Q: What does PBEsol give for Ta2Mo5 in I4/mmm?
A: The electronic density of states near the Fermi level (within about 0.2 eV) is 0.504 states/eV per atom.

Q: What does r2SCAN give for Ba₂ZrPdO₆ in Fm3̄m?
A: The cell length a is 8.191 angstrom.

Q: What does PBEsol give for NaGeP in P6₃mc?
A: The me* is 0.26 m_0.

Task: estimate the r2SCAN result for cadmium incorporated on the indium sublattice (Cd_In) (site 2 of 2) in KScIn₂Br₆ in R3 (substitution level 1/6).
Answer: total spin moment ms of the cell 1 μ_B and largest on-site spin moment 0.317 μ_B

Q: What does r2SCAN+D3(BJ) give for an atomically thin sheet of NbTeSeI₂ in C2/m (layer count 2)?
A: The cleavage energy is 0.27 J/m2.

Task: estimate the r2SCAN+rVV10 result for Ti3NiAgAl in I4/mmm.
Answer: V/N 15.3 Å³/atom

Task: estimate the AM05 result for a neutral germanium vacancy defect (Vac_Ge) in FeGe₂ in P4₂/mnm (periodic cell with 24 atoms) (remark: doubtful: the moment doesn't fit the electron count, so bands are partly filled on this k-mesh).
Answer: total spin moment ms of the cell 1.316 μ_B and largest on-site spin moment 0.865 μ_B

Task: estimate the PBEsol result for iron incorporated on the aluminum sublattice (Fe_Al) in AgAlO₂ in P6₃/mmc (substitution level 1/8).
Answer: calculated gap between the highest occupied and lowest unoccupied levels 0.231 eV